Simulation summary

When Nb6Si2BC [C2/m] is calculated with r²SCAN, the mean Nb-site bond distance (CN = 2) is 2.229 angstrom.